* aqueous [Sn(H3SiO4)2(OH)2(H2O)2], octahedral, singlet, ligand bound by 2 O, protonated at O ×6; ligand, in any protonation state: silicate: ωB97M-V/SMD//B3LYP-D4 with no outer waters HOMO level -10.904 eV, E(LUMO) (may correspond to a diffuse state) 0.195 eV, implicit solvation energy -235.6 kJ/mol, electric dipole moment 18.88 D
* aqueous [Sc(SO4)(OH)(H2O)5], pentagonal bipyramidal, singlet, ligand bound by 1 sulfuryl O; ligand, in any protonation state: sulfate: ωB97M-V/SMD//B3LYP-D4 with no outer waters HOMO level -9.977 eV, E(LUMO) (may correspond to a diffuse state) 0.471 eV, implicit solvation energy -346.5 kJ/mol, electric dipole moment 28.78 D